Crystal, Case, Method, Remark, Result
oxygen vacancy close to the Si(001)–SiO2 interface in structural model 2, 0.2 Å into the amorphous SiO2 from interface 1, TASK, one site in one model; one charge is only metastable; the same calculation in HSE06 missed its lab check, "Et − Ev (+2/+1), Si -0.60 eV; Et − Ev (+2/0), Si -1.49 eV; Et − Ev (+1/0), Si -2.39 eV"
O vacancy near the interface of HfO2/SiO2 on Si(110), "0.6 Å into the amorphous SiO2 from interface 2, the first interface of SiO2 with HfO2, at a site bonded to 2 Hf + 1 Si", DFT-HSE06, one site in one model; not converged with the cell's size; this method missed its lab check, "Et − Ev (+2/0), Si 0.96 eV; CTL (+2/0) depth below the Si CBM 0.16 eV; E(+2/0) − EV, with EV of amorphous SiO2 4.66 eV; (+2/0) charge transition level below the CBM of amorphous SiO2 2.81 eV; E(+2/0) − EV, with EV of amorphous HfO2 3.82 eV; (+2/0) charge transition level below the CBM of amorphous HfO2 1.74 eV"
an N vacancy near the interface of Si2N2O on Si(001), "0.4 Å into the Si from interface 2, at a site bonded to 3 Si", DFT-HSE06, one site in one model; one charge is only metastable; the carrier is trapped on other atoms nearby; this method missed its lab check, "Et − Ev (+3/+2), Si -0.57 eV; CTL (+3/+2) depth below the Si CBM 1.70 eV; E(+3/+2) − EV, with EV of amorphous Si2N2O 1.21 eV; (+3/+2) charge transition level below the CBM of amorphous Si2N2O 3.80 eV; Et − Ev (+2/+1), Si -0.36 eV; CTL (+2/+1) depth below the Si CBM 1.49 eV"
O vacancy near the interface of Hf0.5Zr0.5O2/SiO2 on Si(001), "4.7 Å into the amorphous Hf0.5Zr0.5O2 from interface 3, the second interface of SiO2 with Hf0.5Zr0.5O2, at a site bonded to 2 Hf + 1 Zr", TASK, one site in one model; a metastable level in HSE06; the glass itself may hold the carrier; includes a wider rearrangement of the stack; not converged with the cell's size; the same calculation in HSE06 missed its lab check, "Et − Ev (+1/0), Si 0.23 eV"